Q: What does rev-vdW-DF2 give for a (110) slab of zinc-blende BP (F-43m, No. 216) (6.4 Å film) (remark: doubtful: it includes the strain energy of another functional's geometry)?
A: The surface energy is 2.2 J/m2.

Q: What does DFT (PBEsol) give for a (11-20) slab of MoHfN<sub>2</sub> (P-6m2, No. 187) (6.0 Å film)?
A: The surface energy is 1.9 J/m2.

Q: What does r2SCAN+D3(BJ) give for a (11-20) slab of ordered ZnS<sub>0.5</sub>Se<sub>0.5</sub> (P3m1, No. 156) (7.8 Å film)?
A: The surface energy is 0.6 J/m2.

Task: estimate the DFT (PBEsol) result for a (11-20) slab of Ga<sub>3</sub>P<sub>2</sub>As (P3m1, No. 156) (7.9 Å film) (remark: doubtful: it includes the strain energy of another functional's geometry).
Answer: surface energy 0.8 J/m2

Q: What does r2SCAN meta-GGA give for a (110) slab of Al<sub>2</sub>CuRu (Cmme, No. 67) (8.6 Å film) (remark: doubtful: it includes the strain energy of another functional's geometry)?
A: The surface energy is 1.8 J/m2.

Q: What does PBE+U give for the (100) surface of Sr2ZrTiO6 (I4/m) (11.2 Å film) (remark: doubtful: it includes the strain energy of another functional's geometry)?
A: The surface energy is 1.1 J/m2.

Q: What does r2SCAN meta-GGA give for a (10-10) slab of InAuO<sub>2</sub> (R-3m, No. 166) (4.8 Å film)?
A: The surface energy is 1.6 J/m2.

In experiments on Y2O3 (cubic, Ia-3), the mean surface energy is 1.66 J/m² (surface enthalpy).
Q: What does PW91 give for a (0001) slab of Y<sub>2</sub>O<sub>3</sub> (R-3c, No. 167) (7.6 Å film) (remark: doubtful: it includes the strain energy of another functional's geometry)?
A: The surface energy is 1.3 J/m2.

Task: estimate the LAK result for the (110) surface of zinc-blende CdTe (F-43m) (11.7 Å film) (remark: doubtful: it includes the strain energy of another functional's geometry).
Answer: surface energy 0.3 J/m2

Q: What does DFT (PBEsol) give for the (110) surface of CoCuAl (I4mm) (6.0 Å film)?
A: The surface energy is 2.0 J/m2.

Task: estimate the r2SCAN meta-GGA result for the (110) surface of SrB6 (Pm-3m) (14.8 Å film).
Answer: surface energy 3.0 J/m2

As measured, Sn (I41/amd) has a mean surface energy of 0.685 J/m² (at the melting point).
Task: estimate the DFT (PBEsol) result for the (100) surface of β-Sn (I41/amd) (14.8 Å film) (remark: doubtful: it includes the strain energy of another functional's geometry).
Answer: surface energy 0.6 J/m2